[GW (G0W0 from r2SCAN)] anatase (titanium dioxide), palladium at the titanium position (Pd_Ti), 10% Pd doping: calculated largest E_g near the Fermi energy = 3.218 eV, calculated ε(lowest unoccupied) − ε(highest occupied) = 3.218 eV; vs experiment: undoped TiO2 (anatase, I41/amd): band gap = 3.15 eV